DFT results

Compound	Space group	System	Method	Remark	Result
3C-SiC	-	interstitial Ru atom, most stable configuration on the diffusion path	HSE06	a rival form or path lies close; not checked against measurements	relaxation volume of the defect with charge +2, electron chemical potential at the VBM 12.3 Å³; relaxation volume in charge state +2 with the Fermi level at the conduction band minimum 11.5 Å³
ferroelectric orthorhombic HfO₂	-	interstitial He atom, most stable configuration on the diffusion path	r2SCAN	a rival form or path lies close; not checked against measurements	relaxation volume of the defect with charge 0 4.4 Å³
Si	-	substitutional Ga atom, charge-state-specific ground-state geometry	DD-r2SCAN	-	relaxation volume of the defect with charge -1, electron chemical potential at the VBM 2.8 Å³; relaxation volume in charge state -1 with the Fermi level at the conduction band minimum 5.5 Å³; rate of change of the formation energy with equibiaxial tensile strain in (001), charge -1, Fermi level at the top of the valence band -22 meV/%; dE_f/dε (uniaxial stress ∥ [110], tensile ε > 0, q = -1, E_F = E_VBM) -10 meV/%
Ge	-	substitutional Sb atom, charge-state-specific ground-state geometry	DD-r2SCAN	-	relaxation volume of the defect with charge +1, electron chemical potential at the VBM 12.9 Å³; relaxation volume in charge state +1 with the Fermi level at the conduction band minimum 20.6 Å³; rate of change of the formation energy with equibiaxial tensile strain in (001), charge +1, Fermi level at the top of the valence band -77 meV/%; dE_f/dε (uniaxial stress ∥ [110], tensile ε > 0, q = +1, E_F = E_VBM) -38 meV/%
InGaZnO₄	No. 10	complex of a Li-on-Zn substitution and a F-on-O substitution, ordered cation sublattice, most stable configuration taken separately for each charge state	HSEsol	not checked against measurements	relaxation volume of the defect with charge +1, electron chemical potential at the VBM 1.4 Å³; relaxation volume in charge state +1 with the Fermi level at the conduction band minimum 5.1 Å³
monoclinic ZrO₂	-	Hf-on-Zr substitution, charge-state-specific ground-state geometry	DD-r2SCAN	not checked against measurements	relaxation volume of the defect with charge 0 -0.7 Å³; slope of the defect formation energy versus biaxial strain in the (001) plane (tensile positive) for charge state 0 12 meV/%; strain derivative of the defect formation energy under uniaxial tension along [100], charge state 0 3 meV/%
α-Al2O3	R-3c	Bi on Al's site, in its lowest form at each charge	r2SCAN	not checked against measurements	relaxation volume of the defect with charge +2, electron chemical potential at the VBM 14.2 Å³; relaxation volume in charge state +2 with the Fermi level at the conduction band minimum 30.1 Å³; rate of change of the formation energy with equibiaxial tensile strain in (001), charge +2, Fermi level at the top of the valence band -215 meV/%; dE_f/dε (uniaxial stress ∥ [100], tensile ε > 0, q = +2, E_F = E_VBM) -76 meV/%
Ir	-	substitutional Mo atom	r2SCAN	the same calculation in PBEsol missed its lab check	relaxation volume 1.0 Å³; dE_f/dε for biaxial strain in the (111) plane, tension positive -34 meV/%; dE_f/dε (uniaxial stress ∥ [100], tensile ε > 0) -10 meV/%